Relaxed structures from a DFT study of the reaction Bi(CH3)3(g) → Bi(CH3)2* + CH3* (dissociative adsorption; Bi(CH3)2 goes to the As atom and CH3 to the Ga atom) at two bonded surface atoms (bare Ga and bare As) on clean GaAs(110)

They can include metastable forms and reference structures, such as a clean host or a free molecule. Learned potentials proposed many of the starting structures, and made any amorphous part.

A slab (As30BiC3Ga30H21), relaxed in r2SCAN+rVV10 with the first 24 atoms held:
85
Lattice="11.9806 0 0 0 11.2954 0 0 0 27.5" pbc="T T F"
H 0 0.529 6.033
H 3.994 0.529 6.033
H 7.987 0.529 6.033
H 1.997 3.73 6
H 5.99 3.73 6
H 9.984 3.73 6
H 0 6.176 6.033
H 3.994 6.176 6.033
H 7.987 6.176 6.033
H 1.997 9.378 6
H 5.99 9.378 6
H 9.984 9.378 6
As 0 1.412 7.282
As 3.994 1.412 7.282
As 7.987 1.412 7.282
Ga 1.997 2.824 7.282
Ga 5.99 2.824 7.282
Ga 9.984 2.824 7.282
As 0 7.06 7.282
As 3.994 7.06 7.282
As 7.987 7.06 7.282
Ga 1.997 8.472 7.282
Ga 5.99 8.472 7.282
Ga 9.984 8.472 7.282
Ga 3.996 5.571 9.24
Ga 7.985 5.571 9.24
Ga 11.979 5.571 9.241
Ga 0 11.223 9.244
Ga 3.992 11.222 9.241
Ga 7.989 11.223 9.246
As 1.996 4.161 9.294
As 5.991 4.158 9.291
As 9.983 4.16 9.293
As 1.995 9.809 9.29
As 5.991 9.811 9.29
As 9.985 9.809 9.293
As 0 1.316 11.271
As 3.994 1.317 11.263
As 7.989 1.317 11.272
Ga 1.998 2.739 11.265
Ga 5.991 2.736 11.26
Ga 9.984 2.739 11.263
As 3.993 6.968 11.262
As 7.988 6.963 11.264
As 11.977 6.958 11.269
Ga 1.991 8.38 11.253
Ga 5.994 8.388 11.257
Ga 9.983 8.387 11.261
As 5.989 4.158 13.241
As 1.997 9.818 13.24
As 5.997 9.835 13.245
As 2.002 4.167 13.268
As 9.98 4.168 13.265
Ga 0.002 5.582 13.331
Ga 4.007 5.586 13.313
Ga 7.976 5.583 13.32
As 9.975 9.824 13.256
Ga 3.993 11.243 13.322
Ga 11.978 11.234 13.332
Ga 7.987 11.268 13.354
Ga 1.996 2.323 14.83
Ga 9.973 2.336 14.839
Ga 1.989 7.995 14.808
Ga 6.005 8.007 14.803
Ga 9.993 7.988 14.815
Ga 5.977 2.485 14.992
As 3.99 1.127 15.463
As 11.974 1.145 15.49
As 7.973 1.167 15.506
As 0.006 6.795 15.49
As 4.004 6.822 15.46
As 7.99 6.802 15.475
H 2.833 4.562 17.438
Bi 5.559 3.909 17.487
H 3.022 2.889 18.057
C 3.394 3.911 18.105
H 5.774 6.6 18.209
H 5.802 1.423 18.739
C 6.2 5.714 18.673
H 7.285 5.763 18.665
H 7.29 2.348 19.049
C 6.203 2.393 19.024
H 3.341 4.284 19.127
H 5.818 5.576 19.683
H 5.813 2.696 19.994

A slab (As30BiC3Ga30H21), relaxed in r2SCAN+rVV10 with the first 24 atoms held:
85
Lattice="11.9806 0 0 0 11.2954 0 0 0 27.5" pbc="T T F"
H 0 0.529 6.033
H 3.994 0.529 6.033
H 7.987 0.529 6.033
H 1.997 3.73 6
H 5.99 3.73 6
H 9.984 3.73 6
H 0 6.176 6.033
H 3.994 6.176 6.033
H 7.987 6.176 6.033
H 1.997 9.378 6
H 5.99 9.378 6
H 9.984 9.378 6
As 0 1.412 7.282
As 3.994 1.412 7.282
As 7.987 1.412 7.282
Ga 1.997 2.824 7.282
Ga 5.99 2.824 7.282
Ga 9.984 2.824 7.282
As 0 7.06 7.282
As 3.994 7.06 7.282
As 7.987 7.06 7.282
Ga 1.997 8.472 7.282
Ga 5.99 8.472 7.282
Ga 9.984 8.472 7.282
Ga 3.996 5.571 9.24
Ga 7.985 5.571 9.24
Ga 11.979 5.572 9.241
Ga 0 11.223 9.244
Ga 3.992 11.222 9.241
Ga 7.989 11.223 9.246
As 1.997 4.161 9.294
As 5.991 4.158 9.291
As 9.983 4.16 9.293
As 1.995 9.809 9.29
As 5.991 9.811 9.29
As 9.985 9.809 9.293
As 0 1.316 11.272
As 3.994 1.316 11.263
As 7.989 1.317 11.273
Ga 1.998 2.738 11.264
Ga 5.991 2.736 11.26
Ga 9.984 2.739 11.264
As 3.994 6.968 11.262
As 7.988 6.963 11.264
As 11.977 6.958 11.269
Ga 1.991 8.38 11.253
Ga 5.994 8.389 11.257
Ga 9.983 8.387 11.261
As 5.989 4.157 13.241
As 1.998 9.818 13.242
As 5.998 9.834 13.246
As 2.002 4.167 13.267
As 9.981 4.168 13.264
Ga 0.001 5.582 13.331
Ga 4.007 5.585 13.314
Ga 7.976 5.582 13.319
As 9.976 9.824 13.256
Ga 3.993 11.243 13.323
Ga 11.979 11.235 13.334
Ga 7.987 11.267 13.356
Ga 1.996 2.324 14.829
Ga 9.974 2.337 14.839
Ga 1.989 7.994 14.809
Ga 6.005 8.004 14.805
Ga 9.993 7.989 14.815
Ga 5.977 2.485 14.993
As 3.99 1.127 15.464
As 11.976 1.147 15.491
As 7.975 1.167 15.506
As 0.005 6.795 15.49
As 4.003 6.82 15.461
As 7.991 6.8 15.474
Bi 5.569 3.912 17.491
H 2.856 4.61 17.516
H 3.02 2.893 18.009
C 3.41 3.902 18.129
H 5.761 6.604 18.208
H 5.829 1.43 18.745
C 6.201 5.725 18.671
H 7.286 5.786 18.653
C 6.234 2.401 19.024
H 7.321 2.357 19.034
H 3.374 4.198 19.176
H 5.83 5.585 19.685
H 5.856 2.706 19.999
